| compound | theory | work of separation per unit area [J m⁻²] | shortest film–substrate distance [angstrom] | junction contact potential [eV] |
|---|---|---|---|---|
| Fm-3m Pd(111) on Fddd TiSi2(001) | r2SCAN+rVV10 | 4.99 | 2.44 | 1.71 |